Computed values

Within HSE06 on r²SCAN geometries, an H atom (of a hydroxyl; nearest O at 0.975 and 2.12 Å; its O has In at 2.13 Å (which has 6 O), In at 2.24 Å (6 O)) at interstitial H (charge +1; as a hydroxyl; nearest metals In at 2.6 Å, In at 2.6 Å, In at 2.8 Å, Zn at 2.9 Å and Zn at 3.1 Å) in amorphous In-Zn oxide (In:Zn = 1:1) (remark: such values missed their lab check, which had only other elements; a learned potential made the glass) is found to have a ²H quadrupolar coupling constant (C_Q) of 0.271 MHz and a quadrupolar asymmetry parameter η_Q of 0.04. The added Mo atom (originally bonded to 4 Mo) carrying 3 CO on Mo(110) (one adatom) (1.75 nm² supercell) was studied in r²SCAN+rVV10 (remark: a state may be metastable; a structure isn't fully relaxed), where its d_min(Mo–surface) equals 2.68 angstrom and its N_b(Mo–surface), remaining equals 3. the product complex of the gas-phase protolysis Ru(Me-amd)2(CO)2 + HCl → Ru(Me-amd)Cl(CO)2 + HMe-amd (singlet; HMe-amd: N,N'-dimethylacetamidine, Me-amd: N,N'-dimethylacetamidinate) was studied in r²SCAN-D4//ωB97X-D3(BJ) (remark: not checked against measurements), where its enthalpy change from the free reactants at 298 K equals -119.3 kJ mol⁻¹. Within r²SCAN+rVV10, a C atom (bonded to O and Co; one of 5 alike) of intact adsorbed dicobalt hexacarbonyl tert-butylacetylene on bare m-ZrO2(-111) surface (θ = 0.75 nm⁻²) (remark: at best metastable, as a reacted form is lower) is found to have a C-O bond distance of 1.14 angstrom, a C-Co bond distance of 1.76 angstrom and a vertical offset Δz from the highest non-H atom of the pre-adsorption surface of 4.2 angstrom.